Sr3Te4O11 (P-1) was studied in DFT-r2SCAN, where its number of 5s electrons per tellurium atom in filled states equals 1.3, its centre of gravity of the occupied Te 5s states with respect to the top of the valence band equals -8.05 eV, its number of 5p electrons per tellurium atom in filled states equals 2.0, its centre of gravity of the occupied Te 5p states with respect to the top of the valence band equals -3.95 eV, its number of 2p electrons per oxygen atom in filled states equals 5.1 and its centre of gravity of the occupied O 2p states with respect to the top of the valence band equals -2.21 eV.